When hcp Ru (33-61)[1-100] symmetric tilt grain boundary is calculated with r2SCAN meta-GGA (remark: not checked against measurements; may depend on the cell's size), the work of separation is 5.55 J/m².
We ran r2SCAN meta-GGA on the Σ9 (221)[1-10] symmetric tilt grain boundary in diamond-cubic Si (remark: not checked against measurements) and found that its work of separation is 3.35 J/m².
We ran DFT (PBEsol) on the Σ = 3 [1-10] (77-5)//(-1 -1 11) asymmetrical tilt boundary in NaCl-type MgO (remark: not checked against measurements; a lower structure may exist) and found that its work of separation is 1.68 J/m².
When the Σ65 (740)[001] symmetric tilt grain boundary in fcc Ir is calculated with r2SCAN meta-GGA (remark: not checked against measurements), the work of separation is 4.70 J/m².
We ran r2SCAN meta-GGA on the C49 ZrSi2(001) / 7.3 O atoms per nm² / C49 ZrSi2(001) junction (listed from the bottom up, close-packed rows parallel) (remark: this method missed its lab check; an idealized interface; the parted faces rebuild; a lower structure may exist) and found that its work of separation (at the weakest cut) is 1.38 J/m².
We ran DFT (PBEsol) on the Σ3 (22-1)/(001)[1-10] asymmetric tilt grain boundary in rock-salt TaC (remark: not checked against measurements; may not be converged) and found that its work of separation is 3.73 J/m².
We ran r2SCAN meta-GGA on the (50-52) twin interface in MoP (WC type) (remark: not checked against measurements; a lower structure may exist; the cut leaves faces that lie above the crystal's plain ones; may depend on the cell's size) and found that its work of separation is 3.38 J/m².
When the C11b MoSi2(110)/F/C11b MoSi2(110) junction with 11.3 F atoms/nm² (stack given from the bottom upwards, close-packed rows aligned) is calculated with r2SCAN meta-GGA (remark: this method missed its lab check; an idealized interface; the parted faces rebuild), the work of separation (at the weakest cut) is 0.36 J/m².
When CSL Σ3 asymmetric tilt grain boundary (11-1)/(-1-15), common axis [1-10], in fcc silver is calculated with RPBE (remark: not checked against measurements; a lower structure may exist; may depend on the cell's size; the boundary is a wide layer), the work of separation is 0.88 J/m².
When two CsCl-type RhAl(110) electrodes joined by 8 Cl atoms per nm² (stack given from the bottom upwards, close-packed rows aligned) is calculated with r2SCAN meta-GGA (remark: this method missed its lab check; an idealized interface), the work of separation (at the weakest cut) is 0.24 J/m².
We ran r2SCAN meta-GGA on the Σ31 (651)[-111] symmetric tilt grain boundary in fcc Rh (remark: not checked against measurements) and found that its work of separation is 3.95 J/m².
We ran r2SCAN meta-GGA on the (302)[010] STGB in rutile SnO2 (remark: not checked against measurements; a lower structure may exist) and found that its work of separation is 1.69 J/m².
We ran r2SCAN meta-GGA on the (541) symmetric tilt boundary in a Σ21 [-111] bicrystal of fcc Au (remark: not checked against measurements; may depend on the cell's size) and found that its work of separation is 1.76 J/m².
We ran DFT (PBEsol) on the bcc W(110)/S/bcc W(110) junction with 3.5 S atoms per nm² (stack given from the bottom upwards, close-packed rows aligned) (remark: the same calculation in r2SCAN missed its lab check; an idealized interface) and found that its work of separation (at the weakest cut) is 4.96 J/m².
We ran DFT (PBEsol) on the Σ13 (431)[-111] symmetric tilt grain boundary in fluorite NiSi2 (remark: not checked against measurements) and found that its work of separation is 1.94 J/m².
We ran RPBE on the Σ9 (5 5 11)/(1 1 13)[1-10] asymmetric tilt grain boundary in fcc Cu (remark: not checked against measurements; may depend on the cell's size) and found that its work of separation is 2.11 J/m².
When the (21-33) twin boundary in hcp Re is calculated with RPBE (remark: not checked against measurements), the work of separation is 5.16 J/m².
We ran r2SCAN meta-GGA on the Σ19 (116)[1-10] symmetric tilt grain boundary in bcc Nb (remark: not checked against measurements) and found that its work of separation is 3.98 J/m².
We ran r2SCAN meta-GGA on the (102)[010] symmetric tilt grain boundary in WSi2 with the C11b structure (remark: not checked against measurements; a lower structure may exist) and found that its work of separation is 3.05 J/m².
We ran RPBE on the N-decorated interface (8.2 N/nm²) between the Al and Al2 terminations of θ-CuAl2(110) (stack given from the bottom upwards, close-packed rows aligned) (remark: the same calculation in r2SCAN missed its lab check; an idealized interface; the parted faces rebuild; a lower structure may exist) and found that its work of separation (at the weakest cut) is 1.32 J/m².
When CSL Σ3 asymmetric tilt grain boundary (110)/(114), common axis [1-10], in fcc aluminum is calculated with DFT (PBEsol) (remark: not checked against measurements), the work of separation is 2.01 J/m².
When the Σ3 (11-1)/(-1-15)[1-10] asymmetric tilt grain boundary in L12 Al3Sc is calculated with RPBE (remark: not checked against measurements), the work of separation is 1.70 J/m².
We ran r2SCAN meta-GGA on the Σ = 3 [1-10] (441)//(225) asymmetrical tilt boundary in NaCl-type TiN (remark: not checked against measurements; the cut leaves faces that lie above the crystal's plain ones) and found that its work of separation is 4.62 J/m².
When the (210) twin boundary in m-ZrO2 is calculated with r2SCAN meta-GGA (remark: not checked against measurements; the cut leaves faces that lie above the crystal's plain ones), the work of separation is 2.04 J/m².